DFT results

crystal & space group & case & theory & remark & result \\
\hline
aqueous [Mn(C4H3O6)(H2O)3]⁻ & - & octahedral, sextet, ligand bound by 1 alcohol O and 2 carboxyl O, protonated at alcohol O; ligand, in any protonation state: L-tartrate & ωB97M-V/SMD//B3LYP-D4 with 12 explicit outer waters & - & summed IAO partial charge of the outer waters -0.26 e \\
ZrSiO4 & I41/amd & interstitial H, net spin 1 μB at charge 0 and 0 μB at charge -1, in a metastable form at charge 0 & DD-r2SCAN & one charge is never the lowest (negative U); one vibration describes it poorly; such values missed their lab check & S (q = 0, from the q = -1 geometry) 46; 1D effective phonon energy ħΩ, charge 0, 0/-1 CCD 43 meV; S (q = -1, from the q = 0 geometry) 46; 1D effective phonon energy ħΩ, charge -1, 0/-1 CCD 55 meV; free-to-bound emission linewidth at 0 K (hole capture in charge state -1) 0.69 eV \\
Cu (copper) & Fm-3m & pair of substitutional iridium (replacing copper) and interstitial oxygen atoms, cell with 108 lattice sites, defect–defect distance 3.16 Å, 3 bridging host atoms, O 6-fold coordinated to Cu & DFT-r2SCAN & not checked against measurements & binding energy (positive for attraction) -0.115 eV \\
adsorbed cyclo-CH2CH2CH2CHCH on the (100) surface of iridium & - & - & rev-vdW-DF2 & - & vibrational zero-point energy change accompanying adsorption -0.06 eV; q_Bader(ads) -0.03 e; adsorption-induced work function change at a coverage of one adsorbate per 1.19 nm² -0.90 eV; harmonic ν_max of the adsorbate 3006 1/cm \\
unterminated 4H-SiC(11-20) surface & - & C atom (bonded to 3 H and C) of intact adsorbed acetic acid, coverage = 0.93/nm2 & r2SCAN on r2SCAN+rVV10 geometries & at best metastable, as a reacted form is lower & Bader atomic charge q(C) in the electronic ground state 0.03 e; Bader charge on core-ionised C, counting the hole's positive charge -1.10 e; ΔN_Bader of the adsorbate (core-hole state minus ground state, overestimates charge transfer) 0.30 \\
bare Pt(111) slab & - & C atom (bonded to H, 2 C and Hf; one of 5 alike) of intact adsorbed HfCp(NMe2)3, coverage = 0.94/nm2 & r2SCAN on r2SCAN+rVV10 geometries & - & Bader atomic charge q(C) in the electronic ground state -0.17 e; range (max − min) of C 1s shifts over like atoms in the initial-state approximation 0.10 eV \\
the reaction NH3* + O* → NH2* + OH* on Al/Ru-terminated RuAl(110) & - & - & RPBE//rev-vdW-DF2 & the barrier may be too low, as DFT didn't follow the whole path & ΔE‡ from the separately adsorbed reactants 1.16 eV \\
a shorted capacitor of tetragonal (P4mm) BaTiO3 (001) between Pt(001) electrodes & - & 17 cation planes thick, ending in BaO, fcc Pt strained to fit the film, abrupt single-domain model, with Pb in place of all the outermost cations at its top interface, polarized toward the top interface, at the interface that the polarization points away from & r2SCAN+rVV10 & not checked against measurements & distance along the interface normal from the film's last cations to the 1st electrode layer 2.65 Å; interface-plane rumpling on the electrode side 0.47 Å; electrode Bader charge (half nearest the interface) -0.10 e/nm²; average Bader charge per O atom in the film's outermost O layer -1.18 e; z(outermost O) − z(outermost cations) in the film (z pointing outward) 0.30 Å \\
AuAl2 (purple plague) & Fm-3m & suspended (110)-oriented film, 1.7 nm in thickness,, at 300 K, for charge transport in the [1-10] direction in a slab of 8 atomic planes & RPBE on rescaled r2SCAN geometries & not checked against measurements & Sharvin conductance per unit width 14.8 G₀/nm; ballistic conductance per unit area 0.664 ×10¹⁵ S/m²; ballistic conductance per unit area relative to bulk 0.950; conductivity normalised by its bulk value at the same constant τ 0.785 \\
amorphous In-Ga-O with In:Ga = 1:5 & - & In atom (bonded to 6 O; to 5 O without the defect; 3.74 Å from the defect) at an O vacancy holding one H (charge +1; as H on metal; the missing O was bonded to 3 Ga; nearest metals Ga at 1.5 Å, Ga at 1.9 Å, Ga at 3.4 Å, Ga at 3.6 Å and Ga at 3.6 Å) & DFT-r2SCAN & not checked against measurements; a learned potential made the glass; includes a lasting rearrangement of the glass; without the cell's charged background, about 0.2 eV higher per unit of positive charge; with the core hole its sign may differ & initial-state chemical shift of the In 1s binding energy from its mean in the defect-free film 0.04 eV; initial-state chemical shift of the In 1s XPS binding energy from the same atom's defect-free value -0.14 eV \\
amorphous In-Zn-O with In:Zn = 5:1 & - & O atom (bonded to 3 In at 2.03 to 2.17 Å), quenched structure 5, no defects & HSE06 on r2SCAN geometries & such values missed their lab check; a learned potential made the glass & electric quadrupole coupling constant C_Q of the O-17 nucleus 5.75 MHz \\
beta-Ga2O3 & C2/m & Cl on O's site next to Li on Ga's site, charge -1, on the Ga site with 4 O at 1.84 to 1.87 Å and the O site with 3 Ga at 1.84 to 1.94 Å, atom: Li with 3 O at 1.81 to 1.85 Å and 1 Cl at 2.28 Å, part of the defect & PBEsol ΔSCF on r2SCAN geometries & such values missed their lab check, which had only other elements & Li 1s binding energy minus that of lithium substituting for gallium in charge state -2 -0.11 eV \\
wurtzite GaN & P63mc & Fe on Ga's site next to Li on Ga's site, charge -2, spin 5/2, about Cs symmetry, nucleus: N with 3 Ga at 1.93 to 1.94 Å and 1 Fe at 2.02 Å, 2.02 Å from the atom with the most spin & DD-PBE0 on HSE06 geometries & - & isotropic hyperfine parameter A_iso of ¹⁴N 6.06 MHz; dipolar hyperfine coupling T of ¹⁴N (A∥ = A_iso + 2T) 1.03 MHz; ¹⁴N nuclear quadrupole coupling constant -0.83 MHz; N↑ − N↓ in the atom's Voronoi cell 0.146 electrons \\
zinc-blende aluminum arsenide & - & C substitutional on As paired with a Te substitutional on As (CAs–TeAs), charge 0, atom: Al with 1 C at 1.99 Å, 2 As at 2.50 Å and 1 Te at 2.77 Å, 2.0 Å from the defect & HSE06 ΔSCF on r2SCAN geometries & such values missed their lab check, which had only other elements; one k-point can split like atoms by about 0.3 eV & change in aluminum 2p binding energy from its perfect-crystal value 0.29 eV \\
HfN (hafnium nitride) & Fm-3m & vacancy-mediated Nb diffusion, substitutional on the Hf site, paired with V_Hf & PBEsol on r2SCAN geometries & the same calculation in r2SCAN missed its lab check & diffusion activation energy at constant vacancy concentration 4.71 eV \\
bond scission of adsorbed AlH(CH3)2Cl that gives AlH(CH3)Cl* and CH3* on the Al-terminated (10-11) surface of Ni2Al3 & - & - & rev-vdW-DF2 & - & Al-C bond length in the transition state (breaking bond) 2.56 Å; magnitude of the imaginary frequency at the transition state in the rigid-slab approximation 84 1/cm; net charge on the adsorbate at the saddle point (Bader partitioning) -1.71 e; zero-point vibrational energy correction to the forward reaction barrier -0.01 eV \\
vacuum-separated Hf0.5Zr0.5O2 (010) slab containing 6 cation layers and constructed from the monoclinic structure (space group P21/c) & - & alternating Hf and Zr planes, 1 × (2 N substituted for 3 O) per 27 Å² cell on each surface & r2SCAN+rVV10 & not checked against measurements & unsigned vacuum potential jump ΔV_vac between opposite faces 0.09 eV; ionization energy shift with respect to the bare film (referenced to the bulk band edge, average of both faces) -1.97 eV \\
diamond-cubic germanium & - & substitutional C dopant paired with a substitutional N dopant (CGe–NGe), μ_tot(q = -2) = 1 μB, μ_tot(q = -3) = 0 μB & DFT-r2SCAN & it has rearranged away from the named sites; one charge is never the lowest (negative U); depends on the cell's size; one charge would lose its carrier to a band; this method missed its lab check & E(2-/3-) - E_VBM 0.48 eV; E_CBM - E(2-/3-) -0.03 eV \\
one adsorbed Fe atom on an Rh(100) substrate & - & - & transition-state theory on RPBE with r2SCAN+rVV10's prefactor & the same calculation in r2SCAN+rVV10 missed its lab check on barriers; the prefactor is assumed, and may be tenfold off & site-exchange rate per path with a top-layer atom, 25 °C 9.8e-08 s⁻¹; site-exchange rate per path with a top-layer atom, 100 °C 0.00085 s⁻¹; site-exchange rate per path with a top-layer atom, 250 °C 26 s⁻¹; site-exchange rate per path with a top-layer atom, 400 °C 8000 s⁻¹ \\
amorphous Ga-Zn-O with Ga:Zn = 1:1 & - & Zn atom (bonded to 4 O; 3.49 Å from the defect) at an O vacancy holding one H (charge -1; as H on metal; the missing O was bonded to 2 Ga and 2 Zn; nearest metals Ga at 1.1 Å, Ga at 1.7 Å, Zn at 2.3 Å, Zn at 2.4 Å and Zn at 3.5 Å) & HSE06 on r2SCAN geometries & such values missed their lab check; a learned potential made the glass; metals trap two of the electrons & C_Q(⁶⁷Zn) 20.3 MHz \\
F-covered monoclinic ZrO2(-111), 18.0 F atoms/nm² & - & ligand transfer F* + SiCl3(CH3) → Cl* + SiFCl2(CH3), which hands Cl to a top Zr atom (originally bonded to 5 F and 3 O), lateral cell area of 1.33 nm² & r2SCAN+rVV10 & the starting site has a lower form; the surface is metastable, as it has a lower form & chlorine-zirconium distance in the transition-state geometry, for the bond that forms 2.72 Å; silicon-fluorine distance in the transition-state geometry, for the bond that forms 1.92 Å; interatomic Si-Cl distance in the activated complex (bond cleaved by the reaction) 2.26 Å; interatomic F-Zr distance in the activated complex (bond cleaved by the reaction) 2.03 Å; minimum possible magnitude of the TS imaginary frequency 47 1/cm \\
the reaction RuO4* → RuO3* + O* on Ru(10-15) precovered with 8.9 CO per nm² & - & 1.35 nm² cell & harmonic transition-state theory on rev-vdW-DF2 & this method missed its lab check on clean surfaces' barriers; the layer rearranges into a higher form than its reference, and a lower one may exist; the barrier may be too high, as the path starts above the reactants' lowest state; the search may have missed a lower arrangement of the layer; the saddle is mainly another motion than the bond's breaking; may be too fast, as any rise to the separated fragments isn't counted & log10 k_f(200 °C) in s⁻¹ 9.8; log10 k_f(300 °C) in s⁻¹ 10.3; log10 k_f(400 °C) in s⁻¹ 10.7 \\
AlF3 & - & recoiling F atom, α-AlF3 structure, bonded to 2 Al, 176-atom cell at 0 K, kicked along [0.86 0.14 -1 0.32], 29° from pointing at a bonded neighbour, on a line that passes 0.9 Å from the Al atom 1.6 Å ahead, one trajectory after a recoil of 29.7 eV & r2SCAN molecular dynamics & - & number of Al lattice sites left unoccupied 0.00; number of F lattice sites left unoccupied 1; number of displaced atoms remaining (interstitial, off-site or antisite) 1; number of atoms relocated to another lattice site of their own species 1; final distance of the primary recoil atom from its original lattice site 4.8 Å \\
otherwise H-covered Si(001)-2×1 & - & band of the symmetric Ge-H stretch of GeH3 bonded to Si (one mode per cell) at the reacting site after the step Ge2H6(g) → GeH3* + GeH3* (at the two atoms of one dimer (bare Si and bare Sn)), 2.4 nm² cell & DFT-PBEsol & the product may have lower forms & avg. bond length (stretching bonds) 1.537 Å \\
an extra C atom in amorphous W4N & - & mean over cells, without zero-point energy & RPBE on rescaled r2SCAN geometries & not checked against measurements; the glass itself settled at a site, which makes this unsure; a cell of the glass isn't fully settled; the settled glass's own saddles weren't calculated, which makes the barrier unsure; a most stable site has a host atom moved to another place, and a lower one may have been missed; for H in metallic glasses such barriers are mostly above the measured ones; a learned potential made the glass & E_a,diff 2.26 eV \\
pre-reaction complex of the gas-phase oxidative addition Pt(CH3)2 + HBr → PtH(CH3)2Br & - & singlet state & PBE0-D3(BJ)//ωB97X-D3(BJ) & not checked against measurements & enthalpy at 298 K with respect to the infinitely separated reactants -41.0 kJ mol⁻¹ \\
amorphous In-Zn-O with In:Zn = 1:2 & - & O atom (bonded to 1 In and 3 Zn; 2.84 Å from the defect) at interstitial H (charge -1; as a hydroxyl; nearest metals Zn at 2.3 Å, In at 2.4 Å, Zn at 2.5 Å, Zn at 2.6 Å and In at 3.1 Å) & DFT-r2SCAN & such values missed their lab check; a learned potential made the glass; it may ionize in a larger cell; metals trap two of the electrons, and in HSE06 such forms are almost never as stable as charge +1; includes a lasting rearrangement of the glass; the sign means little, as η is near 1 & electric quadrupole coupling constant C_Q of the O-17 nucleus 1.43 MHz; quadrupolar asymmetry 0.99 \\
reaction MoCp2Cl2* + Al(CH3)2* → MoCp2Cl* + Al(CH3)2Cl* on Mo(110) & - & - & harmonic transition-state theory on rev-vdW-DF2 & this method missed its lab check on barriers; an adsorbate's ring lies on the surface, and has nearly left its metal; only an estimate, as no saddle converged & log10 of the reverse rate constant in s⁻¹ at 300 °C, per site at unit coverages -21.7 \\
Ru at the Σ3 (112)[1-10] symmetric tilt grain boundary in bcc W & - & one solute atom per 0.74 nm² & DFT-r2SCAN & only its sign was checked against measurements & solute-induced change in the work of separation per solute atom in the Rice-Wang model, lowest-energy site on either fracture surface (negative = embrittling) -0.75 eV; change in work of separation per area, solute in the most favourable surface site on either side of the fracture -0.16 J m-2 \\
iPrOH adsorbed on amorphous HfO2 with 6.7 F per nm² & - & coverage 0.84 per nm², intact & r2SCAN+rVV10 & not checked against measurements; one small patch, and a learned potential made the glass; the surface is metastable, as it has a lower form; a bond of the surface opens & adsorption energy, negative when adsorption is favourable -1.66 eV \\
Ta (tantalum) & Im-3m & Mg solute substituting for Ta at the 71° mixed dislocation with Burgers vector 1/2⟨111⟩, b = 1/2⟨111⟩, ξ ∥ ⟨111⟩, (110) glide plane, defect repeated periodically every 8.5 Å along the line & RPBE on PBEsol geometries & the same calculation in r2SCAN missed its lab check & binding energy to the dislocation (positive = attractive) 0.26 eV \\
As_Ga near the interface of pseudomorphic In0.5Ga0.5As on InP(001) & - & 5.2-Å depth into In0.5Ga0.5As relative to interface 1, bonded to 4 As atoms & TASK & one site in one model; the same calculation in HSE06 missed its lab check & trap energy E_T − E_V for the +2/+1 transition, with respect to the In0.5Ga0.5As valence band 0.13 eV; trap energy E_T − E_V for the +1/0 transition, with respect to the In0.5Ga0.5As valence band 0.45 eV \\